{"formula": "Sc3HfN4", "sg": "Cmmm", "case": "-2% uniaxial strain along [001]", "xc": "optB88-vdW", "mean density of states in a window of roughly ±0.2 eV centred on EF [states/eV per atom]": 0.145}
{"formula": "Ag4Cu", "sg": "#71", "xc": "optB86b-vdW", "remark": "doubtful: it includes the strain energy of another functional's geometry", "E_f [eV atom⁻¹]": 0.1}
{"formula": "Hf2PdZn", "sg": "Fm-3m", "xc": "PBEsol", "mean density of states in a window of roughly ±0.2 eV centred on EF [states/eV per atom]": 1.235, "average electron speed at the Fermi level [10⁵ m/s]": 3.093}
{"formula": "VPt3Se6Te2", "sg": "P3m1", "case": "-1% uniaxial strain along [11-20]", "xc": "HSE06+D3(BJ)", "calculated Eg [eV]": 0.0}
{"formula": "VKCs2Cl6", "sg": "#225", "xc": "MACE-MPA-0 (machine-learned potential)", "remark": "without LO-TO splitting", "highest optical phonon frequency at Γ [cm^-1]": 278}
{"formula": "Hf2Ru", "sg": "I4/mmm", "xc": "PET-OMAD-S (machine-learned potential)", "cell volume per atom [Å³ per atom]": 18}
{"formula": "PbSi2C2", "sg": "#160", "xc": "TM", "remark": "doubtful: it includes the strain energy of another functional's geometry", "E_f [eV atom⁻¹]": 0.5}
{"formula": "Sc2SnSe2Te2", "sg": "#5", "case": "chemically ordered, C2", "xc": "r2SCAN", "electron band mass [m_e]": 0.51}